Simulation summary

| formula | system | functional | remark | ω_harm (intensity-weighted mean) [1/cm] |
|---|---|---|---|---|
| α-cristobalite SiO2(101) with 4.9 single silanols per nm² | band of the antisymmetric deformation of CH3 bonded to C (2 modes per cell) at the reacting site after the step O-SiMe3* + ZnEt2 → O-ZnEt* + SiMe3Et (earlier: SiMe3(NMe2) binds at O-H and loses NMe2 as HNMe2), 1.6 nm² cell | DFT (PBEsol) | such values missed their lab check in r2SCAN+rVV10; the product may have lower forms | 1425 |